Simulation summary

| compound | symmetry | system | functional | remark | result |
|---|---|---|---|---|---|
| wurtzite gallium nitride | P6_3mc | V_N, charge 0, spin 1/2, about Cs symmetry, nucleus: Ga with 4 N at 1.94 to 1.96 Å, 6.05 Å from the atom with the most spin, mean of 2 alike | r²SCAN on HSE06 geometries | - | e²qQ/h for ⁶⁹Ga 3.16 MHz; integrated spin magnetization in the atom's Voronoi volume 0.005 electrons |
| β-Ga2O3 | C2/m | Ni on Ga's site, charge 0, spin 1/2, on the Ga site with 6 O at a mean 2.00 Å, about C1 symmetry, nucleus: Ga with 4 O at 1.81 to 1.87 Å, 3.37 Å from the atom with the most spin | r²SCAN on HSE06 geometries | - | e²qQ/h for ⁶⁹Ga -17.2 MHz; integrated spin magnetization in the atom's Voronoi volume 0.004 electrons |
| monoclinic IGZO | P2/m | V_Ga–V_O, Ga and Zn ordered in rows, charge 0, spin 1/2, on the O site with 2 Ga and 2 Zn at a mean 1.99 Å, about C1 symmetry, nucleus: Ga with 5 O at 1.87 to 2.17 Å, 1.88 Å from the atom with the most spin | HSE06 | the sign means little, as η is near 1 | e²qQ/h for ⁶⁹Ga 6.66 MHz; asymmetry parameter η 0.99 |